Calculated properties

Compound  Space group  System  Method  Remark  Result
pyrrole adsorbed on hydroxylated monoclinic HfO2(-111), with 2.3 terminal OH and 2.3 bridging OH per nm²  -  coverage 0.76 per nm², intact  rev-vdW-DF2//r2SCAN+rVV10  not checked against measurements  electronic adsorption energy ΔE_ads, exothermic negative -0.90 eV
Ru(0001) clean surface  -  reaction OMe* + H* → MeOH (ligand's removal by adsorbed hydrogen; following MeOH → OMe* + H*), 1.01 nm² cell  transition-state theory on RPBE//r2SCAN+rVV10  not checked against measurements  log10 k (k in s⁻¹) at 100 °C -2.9; log10 k (k in s⁻¹) at 200 °C 0.6; log10 k (k in s⁻¹) at 300 °C 2.9; log10 k (k in s⁻¹) at 400 °C 4.5
4-atom Bi cluster on H-covered Si(100)-(2×1), each dimer atom bearing one H  -  lowest form found, unreacted with the surface  PBEsol  the same calculation in r2SCAN+rVV10 missed its lab check; a cluster changed between flat and heaped in this method; the flat form isn't level  Eb = (E_slab + n E_atom − E_cluster/slab)/n 2.45 eV; energy to split into supported clusters of 2 and 2 atoms 3.16 eV
Si3Ge (P-4m2) with In on 2.08% of the Ge sites (2.5×10²⁰ cm⁻³)  -  ordered alloy, periodic array of neutral dopants, at the undoped r2SCAN lattice, site symmetry -42m  r²SCAN  not checked against measurements  ⟨dNN⟩ around In 2.522 angstrom; In off-center displacement 0.00 angstrom; average first-nearest-neighbor (1NN) distance at the host site prior to substitution 2.396 angstrom
La3Ru8B6  Fmmm  r2SCAN structure, axes a < b < c  r2SCAN + SOC  -  ⟨vF⟩ 2.68 ×10⁵ m/s
the reaction 1/2 Mo(s) + H2O(g) → 1/2 MoO2(s) + H2(g)  -  -  rev-vdW-DF2  not checked against measurements  reaction energy (electronic) -0.71 eV; ΔrG at 200 °C, pi = 1 bar for every gas -0.67 eV; ΔrG at 300 °C, pi = 1 bar for every gas -0.63 eV; ΔrG at 400 °C, pi = 1 bar for every gas -0.59 eV
polar orthorhombic (Pca21) Hf0.5Zr0.5O2 with La on 6.25% of the cation sites, Ce on 3.12% of the cation sites and compensating vacancies on 1.56% of the O sites  -  stress-free, one quasi-random Zr15Hf14La2CeO63 cell, single domain, axis 1 the long one and 3 along the polarization as counted from fluorite  HSE06  not checked against measurements  elastic constant C11 320 GPa; elastic constant C22 376 GPa; elastic constant C33 380 GPa; elastic constant C23 128 GPa; elastic constant C13 100 GPa; elastic constant C12 125 GPa
single Ir adatom on clean GaN(10-10)  -  unreacted with the surface  PBEsol  the same calculation in r2SCAN+rVV10 missed its lab check  E_bind vs. free atom (> 0 if bound) 4.20 eV
amorphous In-Ga-Zn-O (In:Ga:Zn = 2:1:2)  -  O atom (bonded to 1 In and 3 Zn; 3.98 Å from the defect) at interstitial H (charge +1; as a hydroxyl; nearest metals Zn at 2.5 Å, Zn at 2.6 Å, In at 2.8 Å, Zn at 2.9 Å and Zn at 3.0 Å)  LAK on r2SCAN geometries  such values missed their lab check; a learned potential made the glass  ¹⁷O quadrupolar coupling constant C_Q -2.73 MHz
Si-O bond-breaking step in wet etching of low-k SiCOH (modeled by the Si(CH3)3-OSiH3 cluster) by aqueous HF2⁻  -  3 further explicit waters, etchant at 1 mol/L, associative path  ωB97M-V/SMD//B3LYP-D4  this method missed its lab check  Gibbs free energy of the reactant complex relative to the separated reactants at 25 °C 29.0 kJ/mol; Gibbs energy of activation Δ‡G for TS1 measured from the isolated reactants (formation of the Si-F bond, 25 °C) 81.7 kJ/mol; ΔG(separated reactants → intermediate adduct) at 25 °C 76.4 kJ/mol; free energy of the product complex with respect to the isolated reactants at 25 °C 26.6 kJ/mol
4H-SiC  P63mc  As on Si's site next to a vacancy of C, 4H polytype, charge 0, spin 1/2, on the hexagonal site of Si and the quasi-cubic site of C, about Cs symmetry, nucleus: Si with 3 C at 1.87 to 1.98 Å, 3.04 Å from the atom with the most spin, mean of 2 alike  DD-PBE0 on HSE06 geometries  -  integrated spin magnetization in the atom's Voronoi volume 0.077 electrons
H-terminated Ge(100)-(2×1), one H per surface dimer atom  -  reaction GeH4 → GeH3* + H*, 1.28 nm² cell  HSE06-D3(BJ)//r2SCAN+rVV10 with a ωB97M-V cluster correction  not checked against measurements  reaction energy before product desorption, relative to the separated reactants -0.36 eV